Calculated properties

DD-r²SCANH with spin-orbit coupling gives SrHPO4 in P1 an excess of the least direct gap over the band gap by DD-r2SCANH of 0.00 eV.
r2SCAN predicts that CrLu3Mg2S8 in R-3m has a density of 4.69 g/cm³, an energy above competing phases of 38 meV/atom and a cohesive energy of 5.00 eV/atom.
r²SCANh predicts that Li4PbO4 (lithium orthoplumbate) in P-43m has a theoretical least direct gap of 2.89 eV, a density of 5.22 g/cm³ and an energy above competing phases of 41 meV/atom. Experiment gives Li4PbO4 (orthorhombic, Cmcm) a density of 4.98 g/cm³.
r²SCAN+U gives MgMoO7W in R3 a theoretical least direct gap of 4.57 eV.
PBE gives BOsTa in P-62m a net magnetic moment of 0.00 μB per atom.
r2SCAN gives B2NiTa2 in P4/mbm a density of 13.22 g/cm³, a cohesive energy of 7.27 eV/atom and a states at Fermi level of 0.46 per eV per atom.
r2SCAN predicts that F2KN3P2 in P31m has a bulk modulus of 39 GPa.
PBE predicts that LaBr (lanthanum monobromide) in Fm-3m has a net magnetic moment of 0.00 μB per atom.
PBE predicts that Sb2SiTi4 in I4/mcm has a net magnetic moment of 0.00 μB per atom.
r²SCAN+U gives Cs2MnO3 in I2_12_12_1 a net magnetic moment of 0.00 μB per atom.
r2SCAN predicts that KNbS2 in P6_3/mmc has an energy to give off solid S of 2.46 eV per atom and a mass that the first step gives off as S of 24.5 %.
r2SCAN predicts that MnRuSi in P-62m has a density of 7.58 g/cm³, an energy above competing phases of -34 meV/atom, a cohesive energy of 5.29 eV/atom and a states at Fermi level of 0.27 per eV per atom.
r2SCAN gives ilmenite-type sodium niobate in R-3 a shear modulus of 43.6 GPa and a Young's modulus of 112 GPa.
r2SCAN predicts that Li2RhIn in F-43m has a density of 6.26 g/cm³, a cohesive energy of 3.16 eV/atom and a states at Fermi level of 0.33 per eV per atom.
r2SCAN gives Co7Ga4Mo2Nb2 in P-42_1m a volume of 13.2 Å³ per atom.
r²SCAN+U gives Cr4Ge2O9 in C2 a largest atomic moment of 2.42 μB, a magnetisation of 0.00 T and a lead of parallel spins over the best other order of -32 meV per magnetic atom.
r²SCAN+rVV10 predicts that CsAlTe3 in P21/c has a net magnetic moment of 0.00 μB per atom.
HSE06 predicts that HgTe2Zn in I-42d has a theoretical least direct gap of 1.05 eV.
r2SCAN gives IrOsSc2 in Fm-3m a net magnetic moment of 0.00 μB per atom.
r2SCAN predicts that Ta3Co3B2P in P-62m has a density of 12.39 g/cm³, an energy above competing phases of 52 meV/atom, a cohesive energy of 6.60 eV/atom and a states at Fermi level of 0.40 per eV per atom.
r²SCAN+U predicts that MnFe2O4 (manganese ferrite) in Imma has a density of 4.99 g/cm³ and an energy above competing phases of 30 meV/atom. Measurements on MnFe2O4 (jacobsite, spinel, Fd-3m) find a density of 4.99 g/cm³ (298 K, X-ray diffraction).
r²SCAN+rVV10 gives Cs2Nb3Rh3Te12 in P1 (no spin) a density of 5.69 g/cm³ and a cohesive energy of 4.11 eV/atom.
r²SCAN+rVV10 predicts that AgBaP in I4_1md has a density of 5.95 g/cm³, an energy above competing phases of 36 meV/atom and a cohesive energy of 3.84 eV/atom.
HSE06 gives SSeTh in Pnma a theoretical least direct gap of 1.16 eV and a theoretical band gap with spin-orbit coupling of 0.99 eV.
r2SCAN gives AsNiRu in P4/nmm a theoretical band gap of 0.00 eV.
a fit to the RPA's screening (on r²SCAN's bands) predicts that AgBaC4Rb in I4mm has an inverse range of the screening of 1.20 Å⁻¹.
the learned potential PET-OMATPES, at its own relaxed structure and not DFT's gives Hg15Mn2S3 in R-3m a volume in a learned potential, at its own relaxed structure of 26.35 Å³ per atom, a formation energy in a learned potential, at its own relaxed structures of -0.222 eV per atom and an energy above rivals in a learned potential, at its own relaxed structures of 14 meV per atom.
r2SCAN predicts that Bi2Pd3 in Pmmn has a shear modulus of 13 GPa and a Young's modulus of 38 GPa.
r²SCAN+rVV10 predicts that ClKRb in R3m has a formation energy of -1.46 eV per atom.
r2SCAN gives Br3PSr3 in Pm-3m an electronic permittivity by r2SCAN of 4.20.
r²SCAN+U gives CrCsF6Fe in Imma a net magnetic moment of 0.00 μB per atom.
HSEsol predicts that Be4MgSe4Te in I-4 has a theoretical band gap of 3.24 eV.